First-principles data

| Compound | Space group | System | Method | Result |
|---|---|---|---|---|
| O1-NiO2 | P-3m1 | As substituting for O, 1 in 18 | rev-vdW-DF2 | reflectivity at 589 nm 48.07 %; index of refraction n for 589 nm light 3.511; extinction coefficient k at 589 nm 2.587; index of refraction n for 193 nm light 1.002; extinction coefficient k at 193 nm 1.492 |
| Ag₂RhCl₆ | R3̄, No. 148 | neutral chlorine vacancy, supercell of 36 atoms | r2SCAN+D3(BJ) | maximum atomic displacement in the host lattice 0.359 angstrom |
| (101̄0)-oriented IrCo₄Pt surface | P3̄m1, No. 164 | film 4.5 angstroms in thickness | PBEsol+DMFT | computed Eg 0.00 eV |
| Sb₄SeTe₅ | - | free-standing 2D crystal | HSE06@PBE | computed maximum gap around the Fermi energy 0.928 eV; computed occupied-unoccupied gap 0.928 eV |